Zn6Cd3MgS10 in Pm was studied in LAK, where its computed E_g equals 2.51 eV. Within r²SCAN, Zn2P2O7 in P21/c is found to have a computed E_g of 4.66 eV. Within r²SCAN+SOC, Al5Pt2Ti in I4/mmm (uniaxial [100] strain of +2.4%) is found to have a computed E_g of 0.00 eV. FeNi in R-3m was studied in HSE06, where its computed E_g equals 0.00 eV. PtPdTa6 in Pm-3 was studied in HSE06, where its computed E_g equals 0.00 eV. TiCs2Cl4IBr in I4mm was studied in r²SCAN, where its computed E_g equals 1.57 eV. In3Pt2 in P-3m1 (uniaxial [0001] strain of -4.5%) was studied in r²SCAN, where its computed E_g equals 0.00 eV. Ta2Se5 in Pmmn was studied in DD-r²SCANH, where its computed E_g equals 1.74 eV. Within r²SCAN+D3(BJ)-ATM, Ag5PdAl9 in R3 (+1.2% biaxial strain in the (10-10) plane) is found to have a computed E_g of 0.00 eV. Ag6AsPO8 in R3 (-1.5% equibiaxial strain in (10-10)) was studied in evGW0@r²SCAN, where its computed E_g equals 1.85 eV. GaMn5 in Cmmm (+1% equibiaxial strain in (001)) was studied in LDA, where its computed E_g equals 0.00 eV. Within HSE06, Al6W2Ti in C222 is found to have a computed E_g of 0.00 eV. AlPt2 in Pnma (-2.4% equibiaxial strain in (010)) was studied in r²SCAN, where its computed E_g equals 0.00 eV. Within WC, Li9NSe3 in Pm-3m (constrained to the Li9NS3 lattice) is found to have a computed E_g of 2.12 eV. Within GGA-PBEsol, PdP2 in Pa-3 is found to have a computed E_g of 0.16 eV. When PdP2 (C2/c) is measured, the band gap is 0.65 eV. AlAgPtMo in F-43m was studied in HSE06, where its computed E_g equals 0.00 eV.